DFT results

Hf2Pt2GaSb in I-42d | HSE06+SOC | S (undoped, 600 K): -1 μV K⁻¹